In_1 on Ir(100) by r2SCAN+rVV10 (remark: this method missed its lab check on metal adatoms) → adsorption energy from the free atom (negative if bound) -4.598 eV
a single W adatom on Ru(0001) with Cu in a quarter of its top layer by r2SCAN+rVV10 (remark: this method missed its lab check on metal adatoms; the program warned about an electronic state; the slab's magnetism may be an artefact; the added element's arrangement is assumed) → adsorption energy from the free atom (negative if bound) -6.994 eV
Os_1 on Pd(100) by RPBE (remark: the same calculation in r2SCAN+rVV10 missed its lab check on metal adatoms; the adatom is metastable, as it's lower once it enters or rearranges the surface; the slab's magnetism may be an artefact) → adsorption energy from the free atom (negative if bound) -4.899 eV
a single Mg adatom on monolayer h-BN by rev-vdW-DF2 (remark: the same calculation in r2SCAN+rVV10 missed its lab check on metal adatoms) → adsorption energy from the free atom (negative if bound) -0.149 eV
Zr_1 on Rh(110) by PBEsol (remark: the same calculation in r2SCAN+rVV10 missed its lab check on metal adatoms; the adatom is metastable, as it's lower once it enters or rearranges the surface) → adsorption energy from the free atom (negative if bound) -8.727 eV
individual Pt adatom on Au(111) at +3% (tensile) in-plane biaxial strain by r2SCAN+rVV10 (remark: this method missed its lab check on metal adatoms) → adsorption energy from the free atom (negative if bound) -4.498 eV
single adatom of W on Cu(111) with one quarter of its top-layer sites taken by Ga by PBEsol (remark: the same calculation in r2SCAN+rVV10 missed its lab check on metal adatoms; functionals disagree on its spin; the added element's arrangement is assumed) → adsorption energy from the free atom (negative if bound) -3.720 eV
Fe_1 on Hf(0001) by RPBE (remark: the same calculation in r2SCAN+rVV10 missed its lab check on metal adatoms; the adatom is metastable, as it's lower once it enters or rearranges the surface; functionals disagree on its spin; the slab's magnetism may be an artefact) → adsorption energy from the free atom (negative if bound) -3.616 eV
Pd_1 on Al(111) by r2SCAN+rVV10 (remark: this method missed its lab check on metal adatoms) → adsorption energy from the free atom (negative if bound) -4.587 eV
a single Al adatom on Ta(110) under 1.5% of biaxial tension by RPBE (remark: the same calculation in r2SCAN+rVV10 missed its lab check on metal adatoms) → adsorption energy from the free atom (negative if bound) -3.371 eV
a single Co adatom on Pt(111) with a quarter monolayer of S by RPBE (remark: the same calculation in r2SCAN+rVV10 missed its lab check on metal adatoms; the added element's arrangement is assumed) → adsorption energy from the free atom (negative if bound) -2.792 eV
individual Co adatom on Mo(110) at +1.5% (tensile) in-plane biaxial strain by RPBE (remark: the same calculation in r2SCAN+rVV10 missed its lab check on metal adatoms; functionals disagree on its spin) → adsorption energy from the free atom (negative if bound) -3.958 eV